Simulation summary

Q: What does MS0 give for the (110) surface of MgLa2N2 in I4/mmm (10.6 Å film) (remark: doubtful: it includes the strain energy of another functional's geometry)?
A: The surface energy is 0.7 J/m2.

Q: What does AM05 give for the (110) surface of CrRu₅Al₄ in P4/mmm, no. 123 (8.4 Å slab) (remark: doubtful: it includes the strain energy of another functional's geometry)?
A: The surface energy is 2.8 J/m2.

Q: What does HSE06 give for the (110) surface of Y₂PdGa in Fm3̄m, no. 225 (12.4 Å slab) (remark: doubtful: it includes the strain energy of another functional's geometry)?
A: The surface energy is 1.0 J/m2.

Task: estimate the EAM (force field) result for the (100) surface of PtPd₆Ag₂ in C2/m, no. 12 (8.3 Å slab).
Answer: surface energy 1.6 J/m2